DFT results

According to r2SCAN+rVV10, the band of the rock of CH3 bonded to Si (mixed with the antisymmetric Si-C stretch of CH3 bonded to Si; the 2nd highest in wavenumber of 3 such; 2 modes per cell) at the reacting site before the step O-SiMe3* + AlMe3 → O-AlMe2* + SiMe4 (earlier: SiMe3(NMe2) binds at O-H and loses NMe2 as HNMe2) on low-cristobalite SiO2(101) (single-silanol coverage: 4.9 nm⁻²) (simulation cell of 1.6 nm²) has a contribution of the assigned motion to the band of 58 %.
According to rev-vdW-DF2, the reaction 3 WOF4(g) + 3/2 (CH3)2NNH2(g) → W(s) + 2 WF6(g) + 3 CO(g) + 6 H2(g) + 3/2 N2(g) (remark: this method missed its lab check, putting depositions too far uphill) has a reaction energy (electronic) of 6.42 eV, a Gibbs reaction energy at 200 °C, all gases at 1 bar each of 0.07 eV, a Gibbs reaction energy at 300 °C, all gases at 1 bar each of -0.96 eV and a Gibbs reaction energy at 400 °C, all gases at 1 bar each of -2.00 eV.
According to r2SCAN on HSE06 geometries, Ge on Y's site next to Ge on Y's site in cubic Y2O3 in Ia-3 (charge -1, spin 1/2, on the Y site with 6 O at a mean 2.28 Å and the Y site with 6 O at a mean 2.28 Å, about C1 symmetry, nucleus: Ge with 3 O at 1.78 to 1.87 Å, part of the defect and with the most spin) (remark: this charge is never the stable one) has an e²qQ/h of ⁷³Ge of 30.2 MHz and a Voronoi spin population of the atom of 0.491 electrons.
According to DD-r2SCAN, the vacancy-sulfur pair (v(Al)–S(N)) in wurtzite aluminium nitride in #186 (μ_tot(q = 0) = 2 μB, μ_tot(q = -1) = 1 μB, q = -1 in a metastable atomic configuration) has a mass-weighted lattice relaxation ΔQ between the 0 and -1 charge states of 1.23 amu^½ Å and a peak atomic displacement for the 0/-1 charge-state pair of 0.12 Å.
According to HSE06, the tin-magnesium pair (Sn(Ga)–Mg(Ga)) in monoclinic gallia (lowest-energy structure taken separately for each charge) (remark: not checked against measurements) has a formation energy change ΔE_form of the defect in charge state 0 for a -1.5% hydrostatic change in cell volume of 149 meV, a formation energy change ΔE_form of the defect in charge state 0 for a +1.5% hydrostatic change in cell volume of -148 meV, a formation enthalpy change of the defect in charge state 0 with -2% equibiaxial strain in the (001) plane of 272 meV, a formation enthalpy change of the defect in charge state 0 with +2% equibiaxial strain in the (001) plane of -291 meV, a formation energy change ΔE_form of the defect in charge state 0 (uniaxial stress ∥ [100], -1% strain) of 33 meV and a formation energy change ΔE_form of the defect in charge state 0 (uniaxial stress ∥ [100], +1% strain) of -32 meV.
At the HSE06 level, interstitial oxygen near the interface between Al2O3 and Ge(001) (0.6 Å into the Ge from interface 2, the lower (001) face of Ge against Al2O3, bonded to 2 Ge at charge 0, bonded to 1 Al + 2 Ge at charge -2, Fermi level at the VBM of Ge, against O2 molecules) (remark: one site in one model; not checked against measurements) shows a formation energy, charge state -2 of -0.74 eV.
According to optB88-vdW//rev-vdW-DF2, MoOCl4* → MoOCl3* + Cl* on Mo(321) precovered with 7.2 CH3/nm² (A = 1.11 nm²) (remark: the same calculation in rev-vdW-DF2 missed its lab check on clean surfaces' barriers; the saddle has no imaginary mode on a rigid slab; the layer rearranges into a higher form than its reference, and a lower one may exist; the search may have missed a lower arrangement of the layer) has a transition-state energy relative to that on the clean surface, both referenced to the gas phase of 3.96 eV.
At the r2SCAN+rVV10 level, non-polar orthorhombic (Pbcn) HfO2 with Ca on 3.12% of the cation sites, compensating vacancies on 1.56% of the O sites and uncompensated vacancies on 3.12% of the O sites (no applied stress, one SQS realization with cell contents Hf31CaO61) shows a volume/cation of 36.16 Å^3.
According to r2SCAN, an O atom (bonded to 4 Zn; 2.28 Å from the defect) at an O vacancy (charge 0; the missing O was bonded to 1 Ga and 3 Zn; nearest metals Ga at 1.4 Å, Zn at 1.7 Å, Zn at 2.0 Å, Zn at 2.3 Å and Zn at 3.4 Å) in a-Ga-Zn-O (cation ratio Ga:Zn = 1:5) (remark: such values missed their lab check; a learned potential made the glass) has a ¹⁷O C_Q of 2.88 MHz and an asymmetry parameter of the nuclear quadrupole interaction of 0.58.
At the r2SCAN+rVV10 level, a cluster of 5 antimony atoms on hydroxylated monoclinic HfO2(-111) with 2.3 terminal OH per nm² and 2.3 bridging OH per nm² (lowest-energy structure found, unreacted with the surface) (remark: this method missed its lab check) shows a binding energy per atom relative to isolated adatoms (positive = bound) of 1.45 eV, an energy required to detach a single atom from the cluster onto the bare surface as an isolated adatom of 0.97 eV, an energy released per atom on forming the adsorbed cluster from free gas-phase atoms (positive if exothermic) of 2.35 eV and an E_3 + E_2 − E_N (adsorbed clusters, N the total number of atoms) of 1.21 eV.
According to HSE06 ΔSCF on r2SCAN+rVV10 geometries, an N atom (in C8H24N4Zr; bonded to 2 C and Zr, and to Si of the surface; one of 2 alike) of reacted Zr(NMe2)4 (split into C4H12F2N2Zr (with F2 from the slab, with no bond to the surface) and 2 × C2H6N (on Si)) on F-terminated Si(100)-(2×1) (one F per dimer atom) (at a coverage of 0.85/nm²) (remark: not checked against measurements; other products may be lower) has a change in N 1s binding energy from that of N bonded to 2 C and Zr in tetrakis(dimethylamino)zirconium vapour of 1.66 eV.
According to r2SCAN, GaP (F-43m) with Ge on 6.25% of the P sites (1.5×10²¹ cm⁻³) (periodic array of neutral dopants, at the undoped r2SCAN lattice, no spin-orbit coupling) (remark: the same calculation in HSE06 missed its lab check) has an optical m* (undoped host, RBA, same hole density p) of 0.483 m_0 and an unscreened plasma energy E_p for an equal density of holes in the frozen band structure of the undoped crystal of 2.10 eV.
At the harmonic transition-state theory on optB88-vdW//rev-vdW-DF2 level, the reaction Hf(cyclo[CCHCHCHCH])Cp(NH)* → HfCp(NH)* + cyclo[CCHCHCHCH]* on Hf/N-terminated HfN(100) (remark: the same calculation in rev-vdW-DF2 missed its lab check on barriers) shows a log10 k_fwd (s⁻¹) at 200 °C of -0.4, a log10 k_fwd (s⁻¹) at 300 °C of 1.8, a log10 k_fwd (s⁻¹) at 400 °C of 3.4 and a log10 of the reverse rate constant in s⁻¹ at 300 °C, per site at unit coverages of 9.6.
At the rev-vdW-DF2 level, a single Re adatom on bare wurtzite ZnO(10-10) (unreacted with the surface) (remark: the same calculation in r2SCAN+rVV10 missed its lab check; rests on an intact structure that is metastable against reacting with the surface) shows an E_bind vs. free atom (> 0 if bound) of 1.89 eV.
At the dielectric-dependent r2SCAN hybrid on r2SCAN geometries level, C_Sb at the Sb core of the 30° Shockley partial dislocation in aluminium antimonide in #216 (Burgers vector 1/6⟨112⟩, line along ⟨110⟩, glide plane (111), core structure: glide set, with its core atoms paired along the line, one defect per 17.5 Å of line) (remark: the same calculation in r2SCAN missed its lab check in Si; includes the potential of a charged line, which depends on the cell) shows a segregation energy to the dislocation for charge state -1, sign chosen so that positive means attraction of 0.76 eV.
At the r2SCAN level, an O atom (neighbours Ga at 1.87 Å (which has 4 O), Zn at 1.90 Å (4 O), Zn at 2.03 Å (4 O); 3.64 Å from the defect) at an O vacancy (charge 0; the missing O was bonded to 1 Ga and 2 Zn; nearest metals Zn at 1.3 Å, Ga at 1.6 Å, Zn at 2.2 Å, Zn at 3.4 Å and Ga at 3.4 Å) in a-Ga-Zn-O (cation ratio Ga:Zn = 1:2) (remark: such values missed their lab check; a learned potential made the glass) shows a ¹⁷O C_Q of 4.46 MHz and an asymmetry parameter of the nuclear quadrupole interaction of 0.51.